formula & space group & case & functional & remark & specific surface energy [J/m2] \\
\hline
cadmium polonide (CdPo) & F$\bar{4}$3m, no. 216 & (110) surface plane, film thickness 14.2 Å & DFT-LDA & doubtful: it includes the strain energy of another functional's geometry & 0.3 \\
MgZn$_4$O$_5$(010) slab & Immm, no. 71 & film thickness 4.3 Å & hybrid DFT (HSE06) & - & 0.7 \\
ScMoB$_2$(010) slab & Amm2, no. 38 & film thickness 4.9 Å & DFT (PBEsol) & - & 3.4 \\
Ti$_3$AgTe$_6$(11$\bar{2}$0) slab & R$\bar{3}$, no. 148 & film thickness 6.6 Å & N12 & doubtful: it includes the strain energy of another functional's geometry & 0.4 \\